Calculated properties

Within r²SCAN, Cu substituting for Ni in Rb2CaNiF6 (Fm-3m) (1 in 4) is found to have a net magnetic moment of the simulation cell (spin only) of 7 μB and a largest local magnetic moment (spin contribution) of 1.766 μB.

Within HSE, a neutral missing S atom (site 2 of 2) in rhombohedral MnTiZr2S6 (R3) (30-atom simulation cell) (remark: doubtful: the run may have ended in a false, metastable or unconverged electronic or spin state) is found to have a net magnetic moment of the simulation cell (spin only) of 12.04 μB and a largest local magnetic moment (spin contribution) of 4.290 μB.

Within LDA, a Cd substitutional on Ga (site 2 of 2) in orthorhombic Ga3In2N5 (Imm2) (1 in every 9 substituted) (remark: doubtful) is found to have a net magnetic moment of the simulation cell (spin only) of 0.003 μB and a largest local magnetic moment (spin contribution) of 0.000 μB.

Within PBEsol+U, a neutral missing F atom (site 1 of 2) in monoclinic VLiF6 (C2/m) (32-atom simulation cell) (remark: doubtful: the cell isn't fully relaxed) is found to have a net magnetic moment of the simulation cell (spin only) of 1 μB and a largest local magnetic moment (spin contribution) of 0.953 μB.

Si substituting for N (6-fold site) in BaHfN2 (P4/nmm) (1 in 16) was studied in GGA-PBEsol (remark: doubtful: the moment doesn't fit the electron count, so bands are partly filled on this k-mesh), where its net magnetic moment of the simulation cell (spin only) equals 0.556 μB and its largest local magnetic moment (spin contribution) equals 0.167 μB.

A neutral missing F atom (7-fold site) in hexagonal Pb7F12Cl2 (P-6) (42-atom simulation cell) was studied in GGA-PBEsol, where its net magnetic moment of the simulation cell (spin only) equals 1 μB and its largest local magnetic moment (spin contribution) equals 0.100 μB.

Hf substituting for Np in NpSi3 (P4/mmm) (1 in 8) was studied in HSE (remark: doubtful), where its net magnetic moment of the simulation cell (spin only) equals 3.195 μB.

A Sb substitutional on Se (site 2 of 3) in monoclinic Ba6SSe5 (C2/m) (1 in every 20 substituted) was studied in GGA-PBEsol, where its net magnetic moment of the simulation cell (spin only) equals 1 μB and its largest local magnetic moment (spin contribution) equals 0.531 μB.

A neutral missing As atom (site 5 of 8) in monoclinic Ga3In5As8 (Pm) (32-atom simulation cell) was studied in r²SCAN (remark: doubtful), where its net magnetic moment of the simulation cell (spin only) equals 0.481 μB and its largest local magnetic moment (spin contribution) equals 0.056 μB.

A Sb substitutional on Te in tetragonal BaLi2SiTe4 (I-42m) (1 in every 16 substituted) was studied in r²SCAN, where its net magnetic moment of the simulation cell (spin only) equals 1 μB and its largest local magnetic moment (spin contribution) equals 0.264 μB.

A neutral missing F atom (site 1 of 6) in a sheet of CaSb2F12 (30-atom simulation cell) was studied in LDA, where its net magnetic moment of the simulation cell (spin only) equals 1 μB and its largest local magnetic moment (spin contribution) equals 0.577 μB.

A neutral O self-interstitial in pyrolusite (manganese dioxide) (24-atom simulation cell) was studied in HSEsol, where its net magnetic moment of the simulation cell (spin only) equals 0.000 μB and its largest local magnetic moment (spin contribution) equals 2.539 μB.

A Bi substitutional on Ni in monoclinic PtNiLa2O6 (C2/m) (1 in every 4 substituted) was studied in r2SCAN+rVV10 (remark: not the ground state), where its net magnetic moment of the simulation cell (spin only) equals 5 μB and its largest local magnetic moment (spin contribution) equals 1.580 μB.

Within HISS, a Si substitutional on Bi in monoclinic BiCu2O4 (C2/c) (1 in every 4 substituted) is found to have a net magnetic moment of the simulation cell (spin only) of 5 μB and a largest local magnetic moment (spin contribution) of 0.754 μB.

Within r2SCAN+D3(BJ), a neutral missing As atom (site 1 of 2) in trigonal Ga3NPAs (P3m1) (36-atom simulation cell) (remark: doubtful: the moment doesn't fit the electron count, so bands are partly filled on this k-mesh) is found to have a net magnetic moment of the simulation cell (spin only) of 1.111 μB and a largest local magnetic moment (spin contribution) of 0.186 μB.

Te substituting for Br in RbBrCl2 (P63/mmc) (1 in 8) was studied in r²SCAN, where its net magnetic moment of the simulation cell (spin only) equals 1 μB and its largest local magnetic moment (spin contribution) equals 0.464 μB.

Within r²SCAN, tetragonal Rh10Ag2Ir3Fe (P4mm) (middle dopant pair) (remark: doubtful) is found to have a net magnetic moment of the simulation cell (spin only) of 5.95 μB.

A neutral Ta interstitial in TlTaF6 (R-3m) (24-atom cell) was studied in r²SCAN, where its net magnetic moment of the simulation cell (spin only) equals 1 μB and its largest local magnetic moment (spin contribution) equals 0.370 μB.

A neutral H interstitial in CsCl2 (I4/mmm) (30-atom cell) was studied in LDA, where its net magnetic moment of the simulation cell (spin only) equals 1 μB.

Within mBJ, Bi substituting for Mo (next to 5 S and 1 Te) in W2Mo2S7Te (Pm) (1 in 4) (remark: doubtful) is found to have a net magnetic moment of the simulation cell (spin only) of 0.222 μB and a largest local magnetic moment (spin contribution) of 0.124 μB.

Within LDA, a neutral missing Na atom in monoclinic sodium permanganate (P2_1/c) (24-atom simulation cell) is found to have a net magnetic moment of the simulation cell (spin only) of 1 μB and a largest local magnetic moment (spin contribution) of 0.338 μB.

Within MS-B86bl, a Pt substitutional on Zn in wurtzite zinc sulfide (1 in every 18 substituted) is found to have a net magnetic moment of the simulation cell (spin only) of 1.998 μB and a largest local magnetic moment (spin contribution) of 0.922 μB.

Within r2SCAN+D3(BJ), a Rh substitutional on Ru in rhombohedral RuSr3NaO6 (R-3c) (1 in every 4 substituted) (remark: not the ground state; doubtful) is found to have a net magnetic moment of the simulation cell (spin only) of 7 μB and a largest local magnetic moment (spin contribution) of 1.768 μB.

Within r2SCAN+D3(BJ)-ATM, an Au substitutional on Zr in t-zirconia (1 in every 16 substituted) is found to have a net magnetic moment of the simulation cell (spin only) of 1 μB and a largest local magnetic moment (spin contribution) of 0.355 μB.

A Te substitutional on Al (4-fold site) in sillimanite (Al2SiO5) (1 in every 16 substituted) was studied in r2SCAN+D3(BJ)-ATM (remark: doubtful: the cell isn't fully relaxed), where its net magnetic moment of the simulation cell (spin only) equals 1 μB and its largest local magnetic moment (spin contribution) equals 0.170 μB.

Ni substituting for Ir in NaBaIrH6 (F-43m) (1 in 4) was studied in GGA-PBEsol (remark: doubtful: the moment doesn't fit the electron count, so bands are partly filled on this k-mesh), where its net magnetic moment of the simulation cell (spin only) equals 0.850 μB and its largest local magnetic moment (spin contribution) equals 0.252 μB.

Within r2SCAN+rVV10, a Mn substitutional on Sc (site 2 of 2) in rhombohedral GaSc2Y2N5 (R3m) (1 in every 6 substituted) is found to have a net magnetic moment of the simulation cell (spin only) of 4 μB and a largest local magnetic moment (spin contribution) of 3.600 μB.

A neutral missing Cu atom in tetragonal CuRbC2 (P4_2/mmc) (32-atom simulation cell) was studied in AM05, where its net magnetic moment of the simulation cell (spin only) equals 0.949 μB and its largest local magnetic moment (spin contribution) equals 0.314 μB.

Within r²SCAN, Bi substituting for Se in Y2CdSe4 (I41/amd) (1 in 16) (remark: doubtful) is found to have a net magnetic moment of the simulation cell (spin only) of 0.999 μB and a largest local magnetic moment (spin contribution) of 0.340 μB.

Se substituting for O (2-fold site) in CuSO3 (C2/m) (1 in 18) was studied in rVV10, where its net magnetic moment of the simulation cell (spin only) equals 0.000 μB and its largest local magnetic moment (spin contribution) equals 0.501 μB.

A neutral Ba vacancy (site 1 of 2) in Ba2RuAlO6 (R-3m) (40-atom cell) was studied in r2SCAN+D3(BJ) (remark: not the ground state), where its net magnetic moment of the simulation cell (spin only) equals 10 μB and its largest local magnetic moment (spin contribution) equals 1.600 μB.

A Sc substitutional on Ca in rock-salt calcium oxide (Fm-3m) (1 in every 16 substituted) was studied in DD-r2SCANH (remark: doubtful), where its net magnetic moment of the simulation cell (spin only) equals 0.250 μB and its largest local magnetic moment (spin contribution) equals 0.105 μB.